First-principles data

Task: estimate the RPBE result for Sb substituting for Si at the coincidence interface of tetragonal MoSi2(110) with N-terminated TiN(111) (one solute atom per 0.71 nm², matched at 4:9 surface cells, rotated by 0.1°, TiN strained by 0.9% and 0.6%) (remark: not checked against measurements; an idealized interface, with no sites tried inside the TiN).
Answer: segregation energy from a substitutional site in bulk MoSi2 (negative if bound) (most stable site) -1.69 eV